Task: estimate the r2SCAN meta-GGA result for Sr2PbGe2 [Cmmm] (r2SCAN structure, axes a < c < b).
Answer: ballistic conductance per unit area across the (001) plane 0.283 ×10¹⁵ S/m², ballistic conductance per unit area across the (100) plane 0.316 ×10¹⁵ S/m², ballistic conductance per unit area across the (010) plane 0.245 ×10¹⁵ S/m², ballistic conductance per unit area across the (110) plane 0.324 ×10¹⁵ S/m², ballistic conductance per unit area across the (101) plane 0.344 ×10¹⁵ S/m² and ballistic conductance per unit area across the (011) plane 0.295 ×10¹⁵ S/m²

Task: estimate the LAK result for RhGe [Pnma] (r2SCAN structure, axes b < a < c).
Answer: ballistic conductance per unit area across the (001) plane 0.438 ×10¹⁵ S/m², ballistic conductance per unit area across the (100) plane 0.310 ×10¹⁵ S/m², ballistic conductance per unit area across the (010) plane 0.775 ×10¹⁵ S/m², ballistic conductance per unit area across the (110) plane 0.688 ×10¹⁵ S/m², ballistic conductance per unit area across the (101) plane 0.356 ×10¹⁵ S/m² and ballistic conductance per unit area across the (011) plane 0.715 ×10¹⁵ S/m²